Calculated properties

GGA-PBE run on HfTaSi (Amm2) finished: theoretical electronic band gap = 0.00 eV
GGA-PBEsol run on Co6 Ga2 Mn3 Sn1 (P-3m1), in the Mn3Co6Ga2Ge lattice finished: theoretical electronic band gap = 0.00 eV